formula, symmetry, system, theory, remark, result
TiMo3S2Se6, P3m1, -, MS-PBEl, -, density of states N(E) averaged over approximately EF ± 0.4 eV 0.122 states/eV per atom
Ga7NP3Sb3, R3m, -, GGA-PBEsol, -, density of states N(E) averaged over approximately EF ± 0.4 eV 0.141 states/eV per atom
Cu2Ge4Sb5As, Cm, -, r2SCAN meta-GGA, -, "density of states N(E) averaged over approximately EF ± 0.4 eV 0.138 states/eV per atom; highest zone-center phonon frequency of the computed cell 248.2 1/cm; energy of mixing ΔE_mix (reference states: CuGe2As3 and CuGe2Sb3, both in space group Imm2) 0.535 meV/atom"
LaFeSi2, C2/m, -, HSE06 hybrid DFT, -, density of states N(E) averaged over approximately EF ± 0.4 eV 0.567 states/eV per atom
Ba3Eu3Ca2Mg4, I4/mmm, -, HSE06 hybrid DFT, not the ground state, density of states N(E) averaged over approximately EF ± 0.4 eV 0.875 states/eV per atom; electron spin polarization in an energy window around EF -2.03 %; maximum atom-resolved spin moment 7.117 μ_B
HfSnZrSe5Te, Cm, -, r2SCAN meta-GGA, -, density of states N(E) averaged over approximately EF ± 0.4 eV 0.144 states/eV per atom
HfZrVN3, P6_3mc, -, LAK, -, density of states N(E) averaged over approximately EF ± 0.4 eV 0.305 states/eV per atom
HfMoGe, Pnma, "(100) biaxial strain, ε = +1.5%", WC, -, density of states N(E) averaged over approximately EF ± 0.4 eV 0.484 states/eV per atom
Rh5Ni, P4/mmm, -, GGA-PBEsol, -, density of states N(E) averaged over approximately EF ± 0.4 eV 1.494 states/eV per atom; highest zone-center phonon frequency of the computed cell 257.7 1/cm
Zr2ZnN, C2/m, -, DFT-LDA, -, density of states N(E) averaged over approximately EF ± 0.4 eV 0.514 states/eV per atom
In6Se3S, Pm, -, r2SCAN meta-GGA, -, "density of states N(E) averaged over approximately EF ± 0.4 eV 0.222 states/eV per atom; highest zone-center phonon frequency of the computed cell 191.2 1/cm; energy of mixing ΔE_mix (reference states: In3Se2 and In3S2, both in space group R-3m) 3.190 meV/atom"
MnPb2, I4/mcm, on the lattice of MnSn2, DFT-LDA, -, density of states N(E) averaged over approximately EF ± 0.4 eV 0.800 states/eV per atom; electron spin polarization in an energy window around EF -23.67 %; maximum atom-resolved spin moment 2.789 μ_B
ScMnRh2, P4/mmm, -, HSE06 hybrid DFT, -, density of states N(E) averaged over approximately EF ± 0.4 eV 0.291 states/eV per atom; electron spin polarization in an energy window around EF -19.13 %; maximum atom-resolved spin moment 4.321 μ_B
Pt4Mg3In5, P-43m, -, OFR2, -, density of states N(E) averaged over approximately EF ± 0.4 eV 0.444 states/eV per atom
ZrTa3Ge4Te4, I4mm, -, DFT-LDA, -, density of states N(E) averaged over approximately EF ± 0.4 eV 0.440 states/eV per atom
Ta2AlGaB2, Pm, -, GGA-PBEsol, doubtful: it relaxed to a cell whose proportions differ from the given one's by over 8%, "density of states N(E) averaged over approximately EF ± 0.4 eV 0.365 states/eV per atom; highest zone-center phonon frequency of the computed cell 815.2 1/cm; energy of mixing ΔE_mix (reference states: TaAlB and TaGaB, both in space group Cmcm) -5.361 meV/atom"